Simulation summary

At the r²SCAN level, CoPt3CuNi3 (C2) shows a mass per unit volume of 14.45 g cm⁻³, an average nearest-neighbor distance of 2.549 angstrom, a lattice parameter a of 5.251 angstrom, a b-axis length of 14.75 angstrom, a cell parameter along the c axis of 5.251 angstrom and a conventional unit-cell parameter β of 92.30 degrees.

At the PBEsol level, Mn2SiGe (P21) shows a mass per unit volume of 7.398 g cm⁻³, an average nearest-neighbor distance of 2.305 angstrom, a mean bond length at the Si site for 13-fold coordination of 2.611 angstrom and a mean bond length at the Ge site for 13-fold coordination of 2.624 angstrom.

According to HSE06, Ti3SiO8 (P3m1) has a mass per unit volume of 1.881 g cm⁻³, an average nearest-neighbor distance of 1.718 angstrom, a lattice parameter a of 5.694 angstrom, a cell parameter along the c axis of 9.423 angstrom, a mean bond length at the Si site for 4-fold coordination of 1.628 angstrom and a mean bond length at the Ti site for 4-fold coordination of 1.794 angstrom.

According to r²SCAN, Nb2Cr3C2 (C2/m) has a mass per unit volume of 7.909 g cm⁻³, an average nearest-neighbor distance of 2.167 angstrom, a lattice parameter a of 8.686 angstrom, a b-axis length of 3.000 angstrom, a cell parameter along the c axis of 6.494 angstrom and a conventional unit-cell parameter β of 114.8 degrees.

At the HSE06 level, InGa2BP4 (Amm2) shows a mass per unit volume of 4.189 g cm⁻³, an average nearest-neighbor distance of 2.197 angstrom, a lattice parameter a of 3.771 angstrom, a b-axis length of 7.629 angstrom, a cell parameter along the c axis of 10.72 angstrom and a mean bond length at the Ga site for 4-fold coordination of 2.366 angstrom.

According to PBEsol, YScTa2N4O2 (Cm) has a mass per unit volume of 8.162 g cm⁻³, an average nearest-neighbor distance of 2.052 angstrom, a lattice parameter a of 7.825 angstrom, a b-axis length of 7.721 angstrom, a cell parameter along the c axis of 5.489 angstrom and a conventional unit-cell parameter β of 134.2 degrees.

At the r²SCAN level, Rb3KGa4H4 (Pm) shows a mass per unit volume of 3.403 g cm⁻³, a lattice parameter a of 7.652 angstrom, a b-axis length of 4.792 angstrom, a cell parameter along the c axis of 8.236 angstrom, a conventional unit-cell parameter β of 110.8 degrees and a mean bond length at the K site for 4-fold coordination of 2.852 angstrom.

According to HSE06, Cu4Zn2Ge2S4TeSe3 (P1) has a mass per unit volume of 5.048 g cm⁻³, an average nearest-neighbor distance of 2.328 angstrom, a lattice parameter a of 6.754 angstrom, a b-axis length of 6.788 angstrom, a cell parameter along the c axis of 7.815 angstrom and a mean bond length at the Te site for 4-fold coordination of 2.575 angstrom.

At the r²SCAN level, BaZrO3 (R-3) shows a mass per unit volume of 5.603 g cm⁻³, an average nearest-neighbor distance of 2.180 angstrom, a lattice parameter a of 5.771 angstrom, a cell parameter along the c axis of 17.05 angstrom and a mean bond length at the Ba site for 3-fold coordination of 2.603 angstrom. In the lab, BaZrO3 (Pm-3m) shows a density of 6.26 g/cm³ (pycnometry).

At the r²SCAN level, RhPd4Pt4 (Cm) shows a mass per unit volume of 16.18 g cm⁻³, an average nearest-neighbor distance of 2.742 angstrom, a lattice parameter a of 11.72 angstrom, a b-axis length of 3.913 angstrom, a cell parameter along the c axis of 8.275 angstrom and a conventional unit-cell parameter β of 134.9 degrees.

According to r²SCAN, lanthanum pyrosilicate (P43212) has a mass per unit volume of 4.838 g cm⁻³, an average nearest-neighbor distance of 1.759 angstrom, a lattice parameter a of 6.970 angstrom, a cell parameter along the c axis of 12.60 angstrom and a mean bond length at the La site for 7-fold coordination of 2.500 angstrom. Measurements on La2Si2O7 (monoclinic, P21/c) find a density of 4.85 g/cm³.

At the PBEsol level, Ag2In2SO3 (Pm) shows a mass per unit volume of 6.995 g cm⁻³, an average nearest-neighbor distance of 2.194 angstrom, a lattice parameter a of 5.820 angstrom, a b-axis length of 3.414 angstrom, a cell parameter along the c axis of 6.673 angstrom and a conventional unit-cell parameter β of 109.8 degrees.

At the HSE06 level, Cs2Rb2Na4Se3S (I4mm) shows a mass per unit volume of 3.466 g cm⁻³, an average nearest-neighbor distance of 3.124 angstrom, a lattice parameter a of 6.935 angstrom, a cell parameter along the c axis of 15.89 angstrom, a mean bond length at the S site for 4-fold coordination of 2.854 angstrom and a mean bond length at the Se site for 4-fold coordination of 2.946 angstrom.

At the HSE06 level, lanthanum lutetium oxide (C2/m) shows a mass per unit volume of 8.166 g cm⁻³, an average nearest-neighbor distance of 2.259 angstrom, a lattice parameter a of 13.43 angstrom, a b-axis length of 3.821 angstrom, a cell parameter along the c axis of 6.438 angstrom and a conventional unit-cell parameter β of 117.0 degrees.

According to r²SCAN, Y2Mn2ReNiSi4 (I-4) has a mass per unit volume of 6.571 g cm⁻³, an average nearest-neighbor distance of 2.527 angstrom, a lattice parameter a of 5.622 angstrom, a cell parameter along the c axis of 20.63 angstrom, a mean bond length at the Mn site for 4-fold coordination of 2.431 angstrom and a mean bond length at the Re site for 4-fold coordination of 2.387 angstrom.

At the PBEsol level, Nb2CrFe2Ru (C2/m) shows a mass per unit volume of 9.362 g cm⁻³, an average nearest-neighbor distance of 2.507 angstrom, a lattice parameter a of 8.140 angstrom, a b-axis length of 4.847 angstrom, a cell parameter along the c axis of 4.816 angstrom and a conventional unit-cell parameter β of 122.7 degrees.